First-principles data

r²SCAN ΔSCF on r²SCAN+rVV10 geometries predicts that a surface Ru atom (bonded to 6 Al and 4 Ru, and to C and Si of the adsorbate; 0.2 Å above the adsorbate-free surface's top heavy atom) beside reacted SiHMe3 (split into C2H6Si (on Ru), H (on Ru) and CH3 (on Ru)) on RuAl(110) (clean surface) (areal coverage of 1.00 per square nanometer) (remark: its lab check passed, but had no case like this; its calibration, in a metal, may not carry over; other products may be lower) has a Ru 3d5/2 BE (vs. EF, one-point calibration to experiment) of 279.09 eV.
RPBE ΔSCF on r²SCAN+rVV10 geometries gives a surface Ru atom (bonded to 9 Ru, and to N of the adsorbate; 1.2 Å below the adsorbate-free surface's top heavy atom) beside intact adsorbed N2H4 on (2×2)-O/Ru(0001) (0.25 ML, hcp hollow) (areal coverage of 0.99 per square nanometer) a Ru 3d5/2 BE (vs. EF, one-point calibration to experiment) of 279.73 eV and a Ru 3d5/2 binding energy shift relative to the substrate peak of -0.27 eV.